Q: What does harmonic transition-state theory on rev-vdW-DF2 give for the surface reaction HCHO* → HCO* + H* over Ir(111) at a Me-amd coverage of 2.5 per nm² (1.61 nm² cell, Me-amd: N,N'-dimethylacetamidinate) (remark: this method missed its lab check on clean surfaces' barriers)?
A: The log10(k_f/s⁻¹) at 200 °C is 11.8, the log10(k_f/s⁻¹) at 300 °C is 11.9, the log10(k_f/s⁻¹) at 400 °C is 12.0 and the log10 of the reverse reaction rate per site in s⁻¹ at unit coverages and 300 °C is 6.1.

Task: estimate the r²SCAN result for an O atom (bonded to 3 In and 1 Ga; 3.21 Å from the defect) at interstitial H (charge -1; as H on metal; nearest metals In at 1.8 Å, In at 1.9 Å, In at 3.0 Å, In at 3.1 Å and In at 3.1 Å) in amorphous In-Ga oxide (In:Ga = 3:1) (remark: not checked against measurements; a learned potential made the glass; usually not the lowest form at this charge; without the cell's charged background, about 0.2 eV higher per unit of positive charge; with the core hole its sign may differ).
Answer: initial-state O 1s core-level binding energy shift relative to the O average in the defect-free film 0.53 eV and initial-state chemical shift of the O 1s XPS binding energy from the same atom's defect-free value -0.02 eV